## B diffusion along the Σ7 (321)[-111] symmetric tilt grain boundary in bcc W
r²SCAN results
remark: this method missed its lab check
activation enthalpy of diffusion in the [1̄11] direction, including any defect formation enthalpy: 0.89 eV
activation enthalpy of diffusion in the [14̄5] direction, including any defect formation enthalpy: 4.52 eV
minimum activation energy over directions, referenced to bulk diffusion: -0.81 eV
Qgb,min − Q_bulk + E_seg: -4.35 eV